Computed values

HSE06 ΔSCF on r²SCAN+rVV10 geometries gives an O atom (bonded to C and Hf, and to Hf of the surface; one of 2 alike) of intact adsorbed Hf(OtBu)4 on hydroxylated m-HfO2(-111) slab with 2.3 singly coordinated and 2.3 bridge-bonded OH groups per nm² of surface (coverage 0.57 per nm²) (remark: its lab check passed, but had no case like this) an EB(O 1s) (adsorbate-free surface E_vac = 0, calibrated to one experimental line) of 536.02 eV and an O 1s binding energy shift relative to the substrate peak of 0.82 eV.